Calculated properties

compound, system, method, remark, result
Ga replacing Si near the interface of an amorphous SiO2 layer on amorphous InGaZnO4, "1.9 Å into the amorphous SiO2 from interface 1, at a site bonded to 4 O", HISS, one site in one model; the same calculation in HSE06 missed its lab check, transition level above valence band of amorphous InGaZnO4 (0/-1) 2.16 eV
an O vacancy with 2 N in place of 2 O beside it near the interface of amorphous Al2O3 on amorphous InGaZnO4, 0.4 Å into the amorphous Al2O3 from interface 2, r2SCAN, one site in one model; involves a charge at which two N have bonded as N2 or its anion; includes a wider rearrangement of the stack; an unsure charge correction; the same calculation in HSE06 missed its lab check, transition level above valence band of amorphous InGaZnO4 (+6/+5) 0.93 eV; transition level above valence band of amorphous InGaZnO4 (+5/+3) 1.27 eV